## a-InGaZnO (In:Ga:Zn = 3:2:1), In atom (bonded to 6 O; 3.71 Å from the defect) at interstitial H (charge -1; as H on metal; nearest metals In at 1.8 Å, In at 1.9 Å, Ga at 2.9 Å, Ga at 3.0 Å and Ga at 3.1 Å)
LAK on r²SCAN geometries results
remark: such values missed their lab check, which had only other elements; a learned potential made the glass; usually not the lowest form at this charge; includes a lasting rearrangement of the glass
¹¹⁵In nuclear quadrupole coupling constant (C_Q): -229 MHz

## O_i near the a-Al$_2$O$_3$/a-In$_3$GaZn$_2$O$_8$ interface, 2.5 Å into the amorphous In3GaZn2O8 from interface 2, bonded to 1 Ga + 2 In + 1 Zn at charge +1, bonded to 3 In + 1 Zn at charge -2
HSE06 results
remark: one site in one model; shallow levels aren't counted; the defect moves or rebonds away from this site
stable defect charge at E$_F$ − E$_V$ = 0, with E$_V$ that of a-In$_3$GaZn$_2$O$_8$: 1 e
defect charge state with the Fermi level at the conduction band edge of amorphous In$_3$GaZn$_2$O$_8$: -2 e

## zinc-blende InP (F-43m), Si on P's site, charge 0, spin 1/2, about Cs symmetry, nucleus: In with 3 P at 2.55 to 2.59 Å and 1 Si at 2.56 Å, 2.56 Å from the atom with the most spin, mean of 2 alike
PBEsol on HSE06 geometries results
remark: sensitive to the k-mesh
Voronoi spin population of the atom: 0.011 electrons

## bare (111)-oriented platinum surface, ordered monolayer of the alcohol C12H26O (R-OH → RO* + ½ H2, R = dodecyl), 5 molecules/nm², 1 per cell
BEEF-vdW on rev-vdW-DF2 geometries results
remark: not checked against measurements
energy of reaction per attached molecule starting from the unfunctionalised substrate and the gas (negative if downhill): 0.10 eV
work function of the bare surface: 5.92 eV

## TiO$_2$(101) (anatase, clean surface), Cl atom (bonded to Si; one of 5 alike) of intact adsorbed Si2Cl6, areal coverage of 0.86 per square nanometer
r²SCAN+rVV10 results
remark: at best metastable, as a reacted form is lower
Cl-Si bond distance: 2.03 Å
z coordinate relative to the highest non-hydrogen atom of the slab without adsorbate: 2.8 Å

## a-InGaZnO (In:Ga:Zn = 2:1:3), O atom (neighbours Zn at 1.88 Å (which has 3 O), In at 2.07 Å (5 O), In at 2.15 Å (5 O), Zn at 2.22 Å (5 O)), defect-free, melt-quenched sample 3, broadened by 1 eV, energy scale aligned to the experimental peak of ZnO
LAK with a full core hole on r²SCAN geometries results
remark: such values missed their lab check; a learned potential made the glass
photon energy at which the O K-edge absorption cross section first reaches 0.25 Mb: 531.79 eV
O K-edge absorption centroid position in the 528–548 eV window: 538.55 eV
energy of the 1st of 2 peaks in the oxygen K-edge X-ray absorption spectrum: 533.4 eV
O K-edge XAS peak position (peak 2 of 2): 542.8 eV

## Mg-doped monoclinic HfO$_2$ (P21/c) with 3.12% of cation sites doped, charge-compensating O vacancies on 1.56% of O sites and uncompensated O vacancies on a further 1.56%, relaxed lattice parameters and positions (zero stress), one Hf$_{31}$MgO$_{62}$ SQS, no configurational averaging
r²SCAN+rVV10 results
ECN(Mg): 5.8
mean interatomic distance from Mg to its bonded neighbors: 2.118 Å
ECN(Hf): 6.5
mean interatomic distance from Hf to its bonded neighbors: 2.121 Å
ECN(O): 3.4
mean interatomic distance from O to its bonded neighbors: 2.122 Å

## (111)-oriented CdF$_2$ surface, reaction Cd* + 2 F* + SiBr4(g) → Cd vacancy + CdFBr(g) + SiFBr3(g) at a top Cd atom (originally bonded to 7 F), 1.50 nm^2 surface supercell
r²SCAN+rVV10 results
remark: this method missed its lab check on which materials etch
overall reaction energy per removed atom: 3.14 eV

## rhombohedral LaAlO3 (R-3c), Ni on Al's site, net spin 0 μB at charge +1 and 1 μB at charge 0
DD-r²SCAN + one-dimensional multiphonon theory with HSE06 coupling results
remark: such values missed their lab check badly, and real capture can be far faster
direct multiphonon hole capture cross-section at 300 K, charge state 0: 2.1e-16 cm²

## gas-phase dissociative electron attachment e⁻ + SiCl3(StBu) → SiCl2(StBu) + Cl⁻
CCSD(T)//ωB97X-D3(BJ) results
remark: not checked against measurements
thermodynamic threshold energy at 0 K: 1.09 eV

## Pt substituted at the Ta position in non-crystalline TaB$_2$, site average
RPBE on r²SCAN geometries results
remark: not checked against measurements; a learned potential made the glass; some hops differ from the host atom's; only 2 sites gave a value; sites were chosen for an easy hop of the host's atom
vacancy binding energy, E$_b$, with a neighbouring Ta vacancy (positive if attractive): 0.19 eV
excess activation energy of vacancy-mediated hopping over Ta's own (hop barrier difference less vacancy binding): -1.76 eV

## substrate-free ZrO$_2$ film with a thickness of 6 cation layers, cut parallel to the (001) plane of the polar Pca21 crystal, polar axis [001], 1×2 slab with 2 OH⁻ added to the positively poled face and 2 H⁺ to the negatively poled face, 2 Zr replaced by Ga and 1 O removed per 53 Å² cell, Ga in the outermost cation layer of the negatively poled face
LDA on r²SCAN+rVV10 geometries results
remark: not checked against measurements
incorporation energy per Ga dopant from β-Ga$_2$O$_3$, with monoclinic ZrO$_2$ as by-product: -0.084 eV per Ga

## individual Mo adatom on Al(111) at +3% (tensile) in-plane biaxial strain
r²SCAN+rVV10 results
remark: functionals disagree on its spin
nearest-neighbor Al distance at the lowest-energy site: 2.42 Å
adatom height at the lowest-energy site, relative to the outermost atom of the clean surface: 1.17 Å
absolute value of the Hirshfeld-projected spin moment on the adatom, most stable site: 1.43 μ_B

## XeF$_2$ adsorbate on the (110) face of fluorinated rutile SnO$_2$, 4.7 terminal F/nm² and 4.7 bridging F/nm², adsorbed without dissociation, 0.78/nm²
r²SCAN+rVV10 results
remark: not checked against measurements; depends on the slab's thickness
adsorption energy (negative if bound): -0.48 eV

## B1 MgO in which 1 Mg atoms are replaced by B and 1 more by Li, in 16 formula units, Cm symmetry, lowest in energy of the configurations tested, zero-stress cell, axes a$_{pc}$ ≤ b$_{pc}$ ≤ c$_{pc}$, single domain at constant strain and 0 K
LDA results
remark: the same calculation in r2SCAN+rVV10 missed its lab check; r2SCAN+rVV10 misses the rise in permittivity seen in real (Be,Mg)O films
lowest principal value of the static dielectric constant κ: 9.19
second-largest eigenvalue of the total (electronic + ionic) dielectric tensor: 9.55
largest eigenvalue of the static dielectric tensor: 10.0

## an extra H atom in amorphous Ru70Ta30, mean over cells, without zero-point energy
r2SCAN results
remark: this method missed its lab check on diffusion barriers; for H in metallic glasses such barriers are mostly above the measured ones; a learned potential made the glass
E$_a$,perm (per atom, vs. H$_2$ gas): 0.37 eV
E$_a$,diff: 0.56 eV

## Al(CH$_3$)$_3$ adsorbed on Al-terminated Al$_3$Ti(110) precovered with 15.0 F per nm², cell cross-section 1.4 nm^2
RPBE//rev-vdW-DF2 results
remark: the same calculation in rev-vdW-DF2 missed its lab check on clean surfaces; the surface itself rearranges; the layer has a lower arrangement that the search missed; may include a further rebuilding of the surface
adsorption energy E$_{ads}$ (negative = bound): -0.31 eV

## a shorted capacitor of polar (Pca21) Hf0.5Zr0.5O2 (001) on Ti-ended TiN(111) and under Ir(111), 8 cation planes thick, ordered alloy, rock-salt TiN and fcc Ir strained to fit the film, abrupt single-domain model, polarization counted from cubic fluorite, polarized toward the top interface, planes counted from the interface that the polarization points away from
r²SCAN+rVV10 results
remark: not checked against measurements; the top electrode is strained by up to 6.9%
average cation charge from Bader analysis in cation layer 7: 2.67 e
average cation charge from Bader analysis in cation layer 8: 2.43 e

## cleavage of hydrogen from surface-bound CH$_3$CH$_2$CH$_3$, with CH$_3$CH$_2$CH$_2$ and H both staying adsorbed, on NiAl(100) terminated by aluminum
optB88-vdW//rev-vdW-DF2 results
remark: the same calculation in rev-vdW-DF2 missed its lab check
energy barrier for the surface reaction from the adsorbed initial state: 0.98 eV
transition-state level on the energy profile, with the gas-phase reactant as zero: 0.65 eV

## Si(100)-(2×1), with one H on each dimer atom, band of the bend of SiH bonded to three Si (12 modes per cell) at the reacting site before the step Si-H* + Ru(EtCp)(dmpd) → Si-Ru(EtCp)* + Hdmpd (dmpd = 2,4-dimethylpentadienyl), 1.2 nm² cell
rev-vdW-DF2 results
harmonic vibrational frequency (intensity-weighted average): 596 cm^-1

## α-cristobalite SiO2(101) with 4.9 single silanols per nm², reaction O-Zr(C5H5)(NMe2)2* + H2 → O-ZrH(C5H5)(NMe2)* + HNMe2 (co-reactant's ligand exchange; following O-H* + ZrCp(NMe2)3 → O-Zr(C5H5)(NMe2)2* + HNMe2; the grafted Zr is bonded to one O of the surface), 1.63 nm² cell
RPBE//r²SCAN+rVV10 results
remark: not checked against measurements; includes a rearrangement after desorption; other bonds change too
desorption energy of the gas-phase product: -1.03 eV

## single H substituting for one O in amorphous Ga–Sn oxide of composition Ga:Sn = 1:1
DD-PBE0 results
remark: a learned potential made the glass; not checked against measurements; leaves out levels buried in the valence band; some of its traps are shallow in r2SCAN, and may ionise in a larger cell
standard deviation over sites of the occupied Kohn-Sham defect level, charge -1: 0.36 eV

## amorphous indium-zinc oxide (5:1 In:Zn), H atom (of a hydroxyl; nearest O at 1.000 and 1.56 Å; its O has In at 2.14 Å (which has 5 O), In at 2.15 Å (6 O)) at interstitial H (charge -1; as a hydroxyl; nearest metals In at 2.6 Å, In at 2.7 Å, In at 2.7 Å, In at 3.0 Å and In at 3.1 Å)
r2SCAN results
remark: such values missed their lab check, which had only other elements; a learned potential made the glass; it may ionize in a larger cell; metals trap two of the electrons, and in HSE06 such forms are almost never as stable as charge +1; includes a lasting rearrangement of the glass
C_Q(²H): 0.188 MHz
asymmetry parameter of the nuclear quadrupole interaction: 0.09

## cyclo[CCH$_2$CHCHCH]* on Hf/N-terminated HfN(100)
rev-vdW-DF2 results
remark: this method missed its lab check
formation energy relative to CH$_4$(g) and H$_2$(g): 5.33 eV